| Formula | Case | Theory | Remark | (0/+2) charge transition level below the CBM [eV] | (0/+2) charge transition level above the VBM [eV] |
|---|---|---|---|---|---|
| self-trapped hole center in the peroxide configuration (q = +2) in a low-density (5.53 g/cm³) a-InGaZnO4 model | mean over sites at the top of the valence band | r²SCAN | a learned potential made the glass; not checked against measurements, and a related check on crystals missed | 1.58 | -0.21 |